[PBE] CrNbO4 (space group Cmmm), +1.5% uniaxial strain along [010]: magnetization M = 0.50 μB/atom
[PBEsol] Zn2CoTi (space group Fm-3m), in the TiPdZn2 lattice: average distance from each atom to its closest neighbor = 2.632 angstrom, average Co-site bond length (8 nearest neighbors) = 2.632 angstrom
[PBEsol] CoPd (space group Pm): lattice parameter along the a axis = 4.552 angstrom, unit-cell edge length b = 2.636 angstrom, cell parameter along the c axis = 8.619 angstrom, density = 10.79 g/cm^3, average distance from each atom to its closest neighbor = 2.531 angstrom, lattice parameter β (conventional cell) = 100.2 degrees
[PBEsol] Mn2SbPb (space group P-6m2): magnetization M = 1.61 μB/atom